| crystal | case | method | remark | 2D uniaxial stress σ (positive in tension) [N/m] |
|---|---|---|---|---|
| stannous oxide | two-dimensional structure, +4.8% uniaxial strain along the shortest lattice vector | LDA | doubtful | -0.166 |